Calculated properties

Formula  Symmetry  System  Theory  Remark  Result
Sr6Te4SSe  C2/m  -  r2SCAN+D3(BJ)-ATM  doubtful  electron effective mass 0.38 electron masses
orthorhombic zinc mercury telluride (ZnHg3Te4)  Amm2  -  BEEF-vdW  -  calculated band gap 0.00 eV
trigonal scandium indium aluminum nitride (Sc2InAlN4)  P3m1  at 8 GPa  TASK  -  calculated smallest direct gap 2.022 eV
trigonal Hf2CN4  P-3m1  -1% uniaxial strain along [0001]  LDA  -  volume 11.8 Å³ per atom